When WOCl₄(ads) on β-Si₃N₄(0001), surface termination 6.0 NH₂/nm² + 6.0 NH/nm² (molecular adsorbate, areal density 0.67 nm⁻²) is calculated with r2SCAN+rVV10 (remark: the gap nearly closes, so it's sensitive to the cell and method), the shortest bond from adsorbate W to surface N is 2.22 Å, the shortest hydrogen bond (N-H···O, from the surface's H to the acceptor) is 2.05 Å, the largest change in W-Cl bond length on adsorption is 0.174 Å and the largest change in W-O bond length on adsorption is 0.028 Å.